Simulation summary

sudburyite (palladium antimonide), (11-20) face, slab thickness = 12.3 Å by GGA-PBEsol → density of states within about 0.2 eV of the Fermi energy 0.488 states/eV per atom
monoclinic SnTiSe4 [C2/m, #12] by rev-vdW-DF2 → density of states within about 0.2 eV of the Fermi energy 0.379 states/eV per atom, Hill shear modulus 15.94 GPa, modulus of elasticity (Hill average) 41.52 GPa
nickel, (0001) thin film, thickness ~10 Å, Co replacing the outermost Ni atoms by LDA → density of states within about 0.2 eV of the Fermi energy 1.406 states/eV per atom, spin polarization near E_F -75.78 %, largest local magnetic moment (spin contribution) 1.712 μ_B
(110)-oriented orthorhombic NiCoGeSi surface [Pmm2, #25], slab thickness = 8.9 Å by LDA → density of states within about 0.2 eV of the Fermi energy 0.615 states/eV per atom